Q: What does PBE0 give for rhombohedral In5AlSb6 (indium aluminum antimonide) (R3, #146)?
A: The calculated band gap E_g is 1.19 eV.

Task: estimate the HSE06 result for cubic Cu7Ga intermetallic (Fm-3m, #225) (cell parameters taken from Cu7Si).
Answer: calculated band gap E_g 0.00 eV

Task: estimate the r2SCAN result for cubic TiTaNbRh intermetallic (F-43m, #216) (cell parameters taken from TiTaMoRh).
Answer: calculated band gap E_g 0.00 eV

Q: What does MS2 give for cubic BaAg5 intermetallic (F-43m, #216)?
A: The calculated band gap E_g is 0.00 eV.